compound & symmetry & case & functional & remark & result \\
\hline
InAuHf & P-6m2 & - & r2SCAN & doubtful & D(E) averaged from about 0.4 eV below to about 0.4 eV above EF 0.441 states/eV per atom \\
Mn2La2CGe2 & C2/m & neutral Ge vacancy (V_Ge), simulation box of 28 atoms & r2SCAN & - & D(E) averaged from about 0.4 eV below to about 0.4 eV above EF 0.683 states/eV per atom; spin polarization near EF -7.81 %; total spin magnetic moment of the cell 26.92 μB; largest local magnetic moment (spin contribution) 3.301 μB \\
Sc6S2Se & C2/m & - & SG4 & - & D(E) averaged from about 0.4 eV below to about 0.4 eV above EF 0.995 states/eV per atom \\
Cu2PtMn & I-4m2 & Au substitutional on Cu (Au_Cu) (site 1 of 2), 1 in every 16 substituted & PBEsol & - & D(E) averaged from about 0.4 eV below to about 0.4 eV above EF 0.349 states/eV per atom; total spin magnetic moment of the cell 0.061 μB; largest local magnetic moment (spin contribution) 3.623 μB \\
NiFe7 & I4/mmm & - & r2SCAN & - & D(E) averaged from about 0.4 eV below to about 0.4 eV above EF 0.530 states/eV per atom; spin polarization near EF -51.58 %; largest local magnetic moment (spin contribution) 2.907 μB \\
WBe12 & I4/mmm & neutral W vacancy (V_W), simulation box of 52 atoms & HSE06 & - & D(E) averaged from about 0.4 eV below to about 0.4 eV above EF 0.131 states/eV per atom \\
FeRuSrGe2 & I-4m2 & Ga substitutional on Ge (Ga_Ge), 10% Ga substitution & PBEsol & - & D(E) averaged from about 0.4 eV below to about 0.4 eV above EF 0.746 states/eV per atom; spin polarization near EF -45.07 %; total spin magnetic moment of the cell 8.861 μB; largest local magnetic moment (spin contribution) 1.971 μB \\
Mo3TiS5Se3 & Cm & N substitutional on Se (N_Se) (site 2 of 3), 1 in every 6 substituted & GFN1-xTB (tight binding) & doubtful: it relaxed to a cell whose proportions differ from the given one's by over 8% & D(E) averaged from about 0.4 eV below to about 0.4 eV above EF 0.445 states/eV per atom \\
Sr4Zn & I4/mmm & neutral Zn interstitial, 25-atom cell & HSE12s & - & D(E) averaged from about 0.4 eV below to about 0.4 eV above EF 0.937 states/eV per atom \\
NbSi3C4 & Pm & Ge substitutional on C (Ge_C) (site 1 of 8), 1 in every 16 substituted & HSE06 & - & D(E) averaged from about 0.4 eV below to about 0.4 eV above EF 0.131 states/eV per atom \\
AlWO4 & Cmmm & B substitutional on O (B_O) (next to 1 Al and 2 W), 6.25% B substitution & LDA & - & D(E) averaged from about 0.4 eV below to about 0.4 eV above EF 0.142 states/eV per atom \\
Ba6O5F & C2/m & - & optPBE-vdW & - & D(E) averaged from about 0.4 eV below to about 0.4 eV above EF 0.188 states/eV per atom \\
Rh3W & P63/mmc & Hf substitutional on W (Hf_W), 1 in every 6 substituted & r²SCAN+SOC & doubtful: the average over energy may be far from the value at the Fermi level itself, and can even change the other way & D(E) averaged from about 0.4 eV below to about 0.4 eV above EF 0.655 states/eV per atom \\
rock-salt InTe & - & I substitutional on Te (I_Te), 1 in every 16 substituted & HSE06 & - & D(E) averaged from about 0.4 eV below to about 0.4 eV above EF 0.401 states/eV per atom \\
Sn2CdTe3 & I4/mmm & Ge substitutional on Sn (Ge_Sn), 1 in every 10 substituted & LDA & - & D(E) averaged from about 0.4 eV below to about 0.4 eV above EF 0.226 states/eV per atom \\
NbTi2HfN4 & Cmmm & Se substitutional on N (Se_N) (next to 2 Hf, 2 Nb and 2 Ti), 1 in every 16 substituted & PBEsol & - & D(E) averaged from about 0.4 eV below to about 0.4 eV above EF 0.383 states/eV per atom \\
InPd3 & Pm-3m & - & r²SCAN-L & - & D(E) averaged from about 0.4 eV below to about 0.4 eV above EF 0.767 states/eV per atom \\
Cr2W3VB4 & C2 & neutral B vacancy (Vac_B) (site 1 of 3), simulation box of 30 atoms & HSE06 & - & D(E) averaged from about 0.4 eV below to about 0.4 eV above EF 0.320 states/eV per atom \\
Sn3GaCuO8 & Cm & - & OFR2 & - & D(E) averaged from about 0.4 eV below to about 0.4 eV above EF 0.377 states/eV per atom \\
AlMoW2 & P42/mmc & In substitutional on Al (In_Al), 1 in every 8 substituted & PBEsol & - & D(E) averaged from about 0.4 eV below to about 0.4 eV above EF 0.409 states/eV per atom \\
Al3Pt4Sr2Si & C222 & neutral Pt vacancy (V_Pt) (site 3 of 3), simulation box of 30 atoms & PBEsol & - & D(E) averaged from about 0.4 eV below to about 0.4 eV above EF 0.511 states/eV per atom \\
anti-ThCr2Si2-type BiLa2O2 & - & H substitutional on O (H_O), 1 in every 10 substituted & HSE06 & doubtful: the cells may differ in a second way, such as a distortion that only some of them made, so their differences needn't come from the stated change & D(E) averaged from about 0.4 eV below to about 0.4 eV above EF 0.112 states/eV per atom \\
Ga6N5As & Cm & neutral N vacancy (V_N) (site 4 of 5), simulation box of 24 atoms & HSE06 & - & D(E) averaged from about 0.4 eV below to about 0.4 eV above EF 0.146 states/eV per atom \\
PtBaK2O4 & I-4m2 & - & r2SCAN & - & D(E) averaged from about 0.4 eV below to about 0.4 eV above EF 0.917 states/eV per atom \\
Re3HfS4Te4 & R3m & - & PBEsol & - & D(E) averaged from about 0.4 eV below to about 0.4 eV above EF 0.459 states/eV per atom \\
GaRhY & Pnma & - & HSE12s & - & D(E) averaged from about 0.4 eV below to about 0.4 eV above EF 0.492 states/eV per atom \\
LaPd7 & Fm-3m & neutral Pd-on-La antisite, 32-atom cell & BEEF-vdW & doubtful & D(E) averaged from about 0.4 eV below to about 0.4 eV above EF 1.303 states/eV per atom \\
GaIn6Te4Se3 & Cm & Cl substitutional on Se (Cl_Se) (site 3 of 3), 1 in every 9 substituted & MS0 & - & D(E) averaged from about 0.4 eV below to about 0.4 eV above EF 0.405 states/eV per atom \\
Cu4NiCa & P-6m2 & neutral Ni interstitial (Ni_i), simulation box of 36 atoms & HSE06 & - & D(E) averaged from about 0.4 eV below to about 0.4 eV above EF 0.253 states/eV per atom \\
SnZr2 & I4/mcm & - & r²SCAN+SOC & - & D(E) averaged from about 0.4 eV below to about 0.4 eV above EF 0.525 states/eV per atom \\
W3Ta & P4/mmm & Zr substitutional on Ta (Zr_Ta), 1 in every 8 substituted & r²SCAN+SOC & - & D(E) averaged from about 0.4 eV below to about 0.4 eV above EF 0.393 states/eV per atom \\
Sr4Ba5 & I4/mmm & neutral Sr interstitial (Sr_i), simulation box of 27 atoms & HISS & - & D(E) averaged from about 0.4 eV below to about 0.4 eV above EF 1.212 states/eV per atom \\